Simulation summary

[HSE06 hybrid DFT] Y10In3Sn3 in P-62m, #189: density of states within about 0.4 eV of the Fermi level = 0.519 states/eV per atom
[r2SCAN+rVV10+SOC] LaY3Ga4 in P4/mmm, #123, Al atom occupying a Ga lattice site, 1 in 16: density of states within about 0.4 eV of the Fermi level = 0.447 states/eV per atom
[TPSS] AuCd2GaO4 in Aem2, #39: density of states within about 0.4 eV of the Fermi level = 0.253 states/eV per atom
[AM05] CaYNi2As2 in P63/mmc, #194, Zn atom occupying a Ni lattice site, 1 in 12: density of states within about 0.4 eV of the Fermi level = 0.517 states/eV per atom
[HSE06 hybrid DFT] VMoRu in P4/nmm, Fe substituting for V, 1 in 8: density of states within about 0.4 eV of the Fermi level = 0.449 states/eV per atom, spin polarisation near the Fermi level = 9.93 %, net spin moment of the cell = 4.186 μB, largest spin moment on one atom = 3.536 μB
[DFT (PBEsol)] TiNb5C2As2 in Amm2, #38: density of states within about 0.4 eV of the Fermi level = 0.514 states/eV per atom, energy of mixing from Nb3CAs and Ti3CAs in the Cmcm structure = -24.88 meV/atom
[rSCAN] NbV2 in Fd-3m, #227: density of states within about 0.4 eV of the Fermi level = 1.282 states/eV per atom
[DFT-LDA] D022 NbPd3 in I4/mmm, #139: density of states within about 0.4 eV of the Fermi level = 0.489 states/eV per atom
[DFT (PBEsol)] In3AsSb2 in Cmc21: density of states within about 0.4 eV of the Fermi level = 0.346 states/eV per atom
[DFT (PBEsol)] Ti2MnFe in Fm-3m, #225: density of states within about 0.4 eV of the Fermi level = 0.840 states/eV per atom, spin polarisation near the Fermi level = -22.32 %, largest spin moment on one atom = 0.390 μB
[r2SCAN meta-GGA] Ba2LuIrO6 in Fm-3m, #225, neutral Lu-on-Ba antisite defect, 30-atom cell: density of states within about 0.4 eV of the Fermi level = 0.298 states/eV per atom, spin polarisation near the Fermi level = -83.70 %, net spin moment of the cell = 5 μB, largest spin moment on one atom = 0.860 μB
[DFT-LDA] Hf2Ti4In3 in C2/m, #12, neutral Hf-on-In antisite defect (next to 4 Hf, 2 In and 6 Ti), 27-atom cell: density of states within about 0.4 eV of the Fermi level = 1.107 states/eV per atom
[DFT (PBEsol)] Mo2Zn9Al3 in P-3m1, neutral Al-on-Zn antisite (next to 2 Al, 2 Mo and 6 Zn), 42-atom cell: density of states within about 0.4 eV of the Fermi level = 0.290 states/eV per atom
[r2SCAN+SOC] Ag2HgGeS2Te2 in Fmm2, #42: density of states within about 0.4 eV of the Fermi level = 0.091 states/eV per atom
[DFT (PBEsol)] MgCuSTe in Cc, #9: density of states within about 0.4 eV of the Fermi level = 0.293 states/eV per atom
[HSE06 hybrid DFT] UCu2As2 in P-3m1, #164, neutral Cu vacancy, 30-atom cell: density of states within about 0.4 eV of the Fermi level = 0.178 states/eV per atom, spin polarisation near the Fermi level = 31.21 %, net spin moment of the cell = 11.07 μB, largest spin moment on one atom = 1.889 μB